Compound & Case & Functional & Remark & Result \\
\hline
C diffusion along the coincidence interface of Ir(111) with Ta-terminated WC-type TaN(0001) & 16:13 coincidence cell, rotation angle 13.9°, TaN strained by 2.7% and 2.7% & r²SCAN & this method missed its lab check; an idealized interface & activation energy including any defect formation (along [-101]) 2.75 eV; activation energy including any defect formation (along [1-21]) 2.75 eV; activation energy in the easiest direction minus the bulk's 1.20 eV; activation energy in the easiest direction minus the bulk's, plus the segregation energy -1.01 eV \\
Si self-diffusion along the Σ5 (310)[001] symmetric tilt grain boundary in diamond-cubic Si & q = 0 e & r²SCAN & not checked against measurements & activation energy including any defect formation (along [001]) 3.38 eV; activation energy including any defect formation (along [1-30]) 3.30 eV \\
in-plane Si diffusion in the Σ5 (210)/[001] symmetric tilt GB of BCC W & - & RPBE & the same calculation in r2SCAN missed its lab check; may depend on the cell's width & activation energy including any defect formation (along [001]) 3.28 eV; activation energy in the easiest direction minus the bulk's -1.40 eV; activation energy in the easiest direction minus the bulk's, plus the segregation energy -3.54 eV \\
N grain boundary diffusion along the Σ9 (114)[1$\bar{1}$0] symmetric tilt boundary in fcc Rh & - & r²SCAN & this method missed its lab check & activation energy including any defect formation (along [1-10]) 1.08 eV; activation energy including any defect formation (along [22-1]) 1.98 eV; activation energy in the easiest direction minus the bulk's -0.16 eV; activation energy in the easiest direction minus the bulk's, plus the segregation energy -1.40 eV \\